LDA predicts that Ba2ZnF6 in P-3m1 (remark: doubtful: it includes the strain energy of another functional's geometry) has a ΔEf of -3.57 eV/atom.
PBEsol predicts that K3Pr2YS6 in C2/m has a ΔEf of -1.87 eV/atom.
PET-MAD-S 1.6 (machine-learned potential) predicts that Sn3Si2C3 in Fmm2 has a ΔEf of 0.61 eV/atom.
r2SCAN+D3(BJ)-ATM gives BaAuCu in P-6m2 a ΔEf of -0.45 eV/atom.
r2SCAN gives SrAuZnSi2 in I-4m2 a ΔEf of -0.47 eV/atom.
rev-vdW-DF2 gives Zr2AuAg in Cmmm (remark: doubtful: it includes the strain energy of another functional's geometry) a ΔEf of -0.30 eV/atom.
HSE06 gives AuHg2BSe4 in I-4 a ΔEf of -0.14 eV/atom.
LDA gives Pd3PtGe4 in Pm (remark: doubtful: it includes the strain energy of another functional's geometry) a ΔEf of -0.47 eV/atom.
r2SCAN predicts that BaYAgSe3 in Cmcm has a ΔEf of -1.81 eV/atom.
PBEsol predicts that BaMgPd2 in R-3m has a ΔEf of -0.53 eV/atom.
PBEsol gives TiPtSi in Pnma a ΔEf of -1.08 eV/atom.
r2SCAN gives Lu2SbO2 in I4/mmm a ΔEf of -2.91 eV/atom.
PBEsol predicts that La2Sr2S3OCl2 in Pm has a ΔEf of -2.30 eV/atom.
BLYP predicts that AuSbF6 in R-3 has a ΔEf of -1.71 eV/atom.
LDA predicts that Y2ScInN4 in Pmmm has a ΔEf of -1.80 eV/atom.
r2SCAN predicts that ScIrPdIn in I-4m2 has a ΔEf of -0.81 eV/atom.
MACE-MPA-0 (machine-learned potential) predicts that Sc2O2Se in P-3m1 has a ΔEf of -3.04 eV/atom.
PET-MAD-S 1.6 (machine-learned potential) gives Sn2Pt2S6TeSe in Cm (remark: doubtful: it includes the strain energy of another functional's geometry) a ΔEf of -0.47 eV/atom.
PBEsol+SOC predicts that Ta3C2 in R-3m (remark: doubtful: it includes the strain energy of another functional's geometry) has a ΔEf of -0.66 eV/atom.
r2SCAN gives TiTaWAl in P4mm a ΔEf of -0.25 eV/atom.
PET-OMat-S (machine-learned potential) gives CuAl3P2S2 in P-4m2 a ΔEf of -0.71 eV/atom.
LDA gives HfZr4TaN6 in P3m1 a ΔEf of -2.04 eV/atom.
LDA gives CaGa2P2O7 in R32 a ΔEf of -2.33 eV/atom.
PET-MAD-S 1.6 (machine-learned potential) predicts that Sc2GeTe in R3m has a ΔEf of -1.12 eV/atom.